formula, case, functional, remark, result
polar o-phase (Pca21) ZrO2 (011) film with 8 layers of metal ions and vacuum on both sides, "c is the polar axis, O adatoms bound as peroxide, 3 per 38 Å² on each surface", LDA on r2SCAN+rVV10 geometries, not checked against measurements; includes the effect of the field from its faces' net charge, "excess energy per surface area (mean of both faces, relative to the crystal and free O2 at 0 K) 1.819 J/m²; energy relative to the bulk monoclinic (P21/c) phase and free O2 at 0 K 577.1 meV per cation"
polar o-phase (Pca21) HfO2 (101) film with 8 layers of metal ions and vacuum on both sides, "polar axis along c, 1 O per surface replaced by 2 F each, per 36 Å² cell", one-shot HSE06 on r2SCAN+rVV10 orbitals and geometries, not checked against measurements; includes the effect of the field from its faces' net charge; it may have no barrier to the lower form; only metastable, "excess energy per surface area (mean of both faces, relative to the crystal and free HF and H2O at 0 K) 0.503 J/m²; energy relative to the bulk monoclinic (P21/c) phase and free HF and H2O at 0 K 214.8 meV per cation; energy change from the bare film (per O replaced by 2 F, taking up HF and giving off H2O, negative if favorable) -3.244 eV"
a free-standing (100) film of 4 cation layers cut from polar orthorhombic (Pca21) Hf0.5Zr0.5O2, "polar axis c, Hf and Zr in alternate planes, in-plane lattice relaxed, with areas as cut, bare, faces named by its polarization as cut", LDA on r2SCAN+rVV10 geometries, "not checked against measurements; the film left that phase as it relaxed, and what it became depends on the search", "excess energy per surface area (mean of both faces, relative to the crystal) 1.266 J/m²; energy relative to the bulk monoclinic (P21/c) phase 547.3 meV per cation; vacuum level at the polarization's positive face minus that at its negative face 0.01 eV"
a free-standing (0001) film of 6 cation layers cut from wurtzite (P63mc) AlN, "2×2 cell, with 4 × (NH2⁻ added on the positive face and H⁺ added on the negative face) per 33 Å² cell", r2SCAN on r2SCAN+rVV10 geometries, "not checked against measurements; unsure, as the film's gap is nearly or fully closed in r2SCAN+rVV10; includes the effect of the field from its faces' net charge", "excess energy per surface area (mean of both faces, relative to the crystal and free NH3 at 0 K) 0.952 J/m²; energy relative to the bulk wurtzite (P63mc) phase and free NH3 at 0 K 165.0 meV per cation; energy change from the bare film (per pair of charges put on the faces, taking up NH3, negative if favorable) -2.994 eV"